Simulation summary

transition-state theory on RPBE//r2SCAN+rVV10 run on α-cristobalite SiO2(101) with 4.9 single silanols per nm², reaction O-P(NMe2)2* + H2O → O-P(NMe2)(OH)* + HNMe2 (co-reactant's ligand exchange; following O-H* + P(NMe2)3 → O-P(NMe2)2* + HNMe2; the grafted P is bonded to one O of the surface), 1.63 nm² cell (remark: r2SCAN+rVV10 missed its lab check on barriers; a higher saddle may lie on the way; a lower path may exist) finished: common logarithm of the rate coefficient in s⁻¹ for reaction from the adsorbed state at T = 300 °C = 1.4, common logarithm of the rate coefficient in s⁻¹ for reaction from the adsorbed state at T = 400 °C = 3.2
transition-state theory on rev-vdW-DF2//r2SCAN+rVV10 run on NH2/NH-terminated β-Si3N4(0001) (6.0 and 6.0 nm⁻², respectively), reaction N-W(NtBu)2(NMe2)* + NH3 + NH3 → N-W(NtBu)2(NH2)* + HNMe2 + NH3 (co-reactant's ligand exchange; following N-H* + W(NtBu)2(NMe2)2 → N-W(NtBu)2(NMe2)* + HNMe2; the grafted W is bonded to one NH of the surface), A_cell = 1.50 nm² (remark: r2SCAN+rVV10 missed its lab check on barriers; a higher saddle may lie on the way) finished: common logarithm of the rate coefficient in s⁻¹ for reaction from the adsorbed state at T = 100 °C = -13.0, common logarithm of the rate coefficient in s⁻¹ for reaction from the adsorbed state at T = 200 °C = -8.2, common logarithm of the rate coefficient in s⁻¹ for reaction from the adsorbed state at T = 300 °C = -5.1, common logarithm of the rate coefficient in s⁻¹ for reaction from the adsorbed state at T = 400 °C = -2.9
transition-state theory on RPBE//r2SCAN+rVV10 run on Ge(111) surface with each topmost Ge atom bonded to one H atom, etch step (*Ge)GeH(OH)2 + HF(g) + H2O(g) → *GeH + GeHF(OH)2(g) + H2O(g) (HF breaking the last Ge-Ge back bond, with H2O as the proton's relay), A_cell = 1.25 nm² (remark: r2SCAN+rVV10 missed its lab check on barriers; this method's largest rise lies between other states) finished: common logarithm of the rate coefficient in s⁻¹ for crossing the barrier from the adsorbed state at 25 °C = -13.5, common logarithm of the rate coefficient in s⁻¹ for crossing the barrier from the adsorbed state at 250 °C = -2.1, common logarithm of the rate coefficient in s⁻¹ for crossing the barrier from the adsorbed state at 600 °C = 3.9
transition-state theory on r2SCAN+rVV10 run on H-terminated Si(110) with one H per top-layer Si atom, reaction Si-H* + SiH3(NiPr2) → Si-SiH3* + HNiPr2 (ligand exchange on a hydrogen-ended surface), in-plane supercell area 1.25 nm² (remark: not checked against measurements) finished: log10 of the rate coefficient in s⁻¹ for crossing the barrier out of the adsorbed state at 100 °C = -4.0, log10 of the rate coefficient in s⁻¹ for crossing the barrier out of the adsorbed state at 200 °C = -0.6, log10 of the rate coefficient in s⁻¹ for crossing the barrier out of the adsorbed state at 300 °C = 1.6, log10 of the rate coefficient in s⁻¹ for crossing the barrier out of the adsorbed state at 400 °C = 3.2